Simulation summary

Task: estimate the DFT-PBE result for a neutral W monovacancy (site 1 of 2) in ordered W0.8Mo0.2N (space group P-6m2, no. 187) (pure-element reservoirs, 40-atom supercell).
Answer: energy of formation -2.73 eV

Q: What does DFT-PBE give for a neutral Si interstitial in GeSiCSn (space group Pm) (24-atom cell, from the pure elements)?
A: The energy of formation is 3.68 eV.

Task: estimate the RPBE result for a neutral Al vacancy (6-fold site) in Mg3Al2O6 (space group R3m) (44-atom cell, from the pure elements) (remark: doubtful: it includes the strain energy of another functional's geometry).
Answer: energy of formation 10.29 eV

Task: estimate the vdW-DF-cx result for neutral interstitial H in Mo4WTaP6 (space group Pmm2, no. 25) (pure-element reservoirs, 24-atom supercell) (remark: doubtful: it includes the strain energy of another functional's geometry).
Answer: energy of formation 0.27 eV

Q: What does PBE+D3 give for a neutral Te monovacancy (site 6 of 6) in a sheet of BiSb3Te6 (pure-element reservoirs, 20-atom supercell) (remark: doubtful: it includes the strain energy of another functional's geometry)?
A: The energy of formation is 1.37 eV.

Q: What does DFT-PBE give for a neutral Pb antisite on the Si site in Pb3Si2C (space group I-4m2, no. 119) (pure-element reservoirs, 30-atom supercell) (remark: doubtful: it includes the strain energy of another functional's geometry)?
A: The energy of formation is 0.62 eV.

Task: estimate the DFT-PBEsol result for a neutral Ti antisite on the Zr site in TiZrBa2O6 (space group Fm-3m, no. 225) (pure-element reservoirs, 40-atom supercell).
Answer: energy of formation 0.84 eV

Q: What does DFT-PBEsol give for a neutral P monovacancy in InCuPI (space group I2_12_12_1, no. 24) (pure-element reservoirs, 32-atom supercell)?
A: The energy of formation is 1.21 eV.

Task: estimate the PET-OMAD-S (machine-learned potential) result for a neutral Cu vacancy (9-fold site) in Cu2Sb (space group P4/nmm) (24-atom cell, Sb-rich).
Answer: energy of formation 0.16 eV

Task: estimate the PBE+D4 result for a neutral native Rb interstitial in ordered Cs0.25Rb0.75H (space group Pm-3m, no. 221) (pure-element reservoirs, 32-atom supercell) (remark: doubtful: it includes the strain energy of another functional's geometry).
Answer: energy of formation 2.14 eV

Task: estimate the DFT (LDA) result for a neutral Au monovacancy in BiAuTe4 (space group P2/m, no. 10) (pure-element reservoirs, 24-atom supercell) (remark: doubtful: it includes the strain energy of another functional's geometry).
Answer: energy of formation 0.51 eV

Task: estimate the PET-MAD-S 1.6 (machine-learned potential) result for a neutral N vacancy (site 1 of 4) in TiNb7N8 (space group Pmm2) (32-atom cell, from the pure elements).
Answer: energy of formation 2.34 eV

Task: estimate the DFT-r2SCAN result for a neutral Ti monovacancy in ordered Hf0.75Ti0.25N (space group Pm-3m, no. 221) (pure-element reservoirs, 32-atom supercell) (remark: doubtful).
Answer: energy of formation 1.55 eV

Task: estimate the MACE-MPA-0 (machine-learned potential) result for a neutral Nb monovacancy (site 3 of 3) in MoNb (space group Cmm2, no. 35) (supercell size: 24 atoms, chemical potential limit: Nb-rich).
Answer: energy of formation 3.55 eV

Q: What does DFT-PBEsol give for a neutral native Sc interstitial in Al2GaScN4 (space group Cm, no. 8) (pure-element reservoirs, 32-atom supercell)?
A: The energy of formation is 3.99 eV.

Task: estimate the SevenNet-l3i5 (machine-learned potential) result for a neutral Ga antisite on the Sc site (site 2 of 2) in GaInSc2O6 (space group Cm, no. 8) (pure-element reservoirs, 30-atom supercell).
Answer: energy of formation 4.08 eV